{"compound": "non-crystalline In–Ga–Zn oxide with [In]:[Ga]:[Zn] = 3:1:1", "system": "O atom (neighbours Ga at 1.82 Å (which has 4 O), Ga at 2.04 Å (6 O), In at 2.17 Å (4 O); 4.14 Å from the defect) at an O vacancy holding one H (charge 0; as H on metal; the missing O was bonded to 2 In and 2 Zn; nearest metals Zn at 1.9 Å, In at 2.3 Å, In at 2.3 Å, Zn at 2.5 Å and Zn at 3.1 Å)", "method": "HSE06 on r²SCAN geometries", "remark": "not checked against measurements; a learned potential made the glass; it may ionize in a larger cell; this form is never the stable one in HSE06", "oxygen-17 isotropic hyperfine coupling (HFC) [MHz]": -93.0, "smallest-magnitude principal value of the ¹⁷O hyperfine tensor [MHz]": -80.0, "intermediate-magnitude principal value of the ¹⁷O hyperfine tensor [MHz]": -81.0, "largest-magnitude ¹⁷O A-tensor principal component [MHz]": -116}
{"compound": "Ga2O3 in the amorphous phase", "system": "O atom (neighbours Ga at 1.82 Å (which has 4 O), Ga at 1.85 Å (3 O), Ga at 2.18 Å (5 O); 2.17 Å from the defect) at an O vacancy with one H 3.4 Å away (charge 0; as H on metal; the missing O was bonded to 3 Ga; the metals nearest to the vacant site are Ga at 2.2 Å, Ga at 2.4 Å, Ga at 2.6 Å, Ga at 3.1 Å and Ga at 3.3 Å)", "method": "HSE06 on r²SCAN geometries", "remark": "not checked against measurements; a learned potential made the glass; this form is never the stable one in HSE06", "oxygen-17 isotropic hyperfine coupling (HFC) [MHz]": -48.0, "smallest-magnitude principal value of the ¹⁷O hyperfine tensor [MHz]": -37.3, "intermediate-magnitude principal value of the ¹⁷O hyperfine tensor [MHz]": -38.2, "largest-magnitude ¹⁷O A-tensor principal component [MHz]": -68.4}